DFT results

Ta₂Mg₄O₉ [P6₃/m]
functional: SevenNet-l3i5 (machine-learned potential)
G_VRH: 59.29 GPa
polycrystalline Young's modulus (Hill): 152.6 GPa
single-crystal elastic constant C11: 254.4 GPa
single-crystal elastic constant C12: 113.9 GPa
single-crystal elastic constant C13: 55.16 GPa
single-crystal elastic constant C33: 164.5 GPa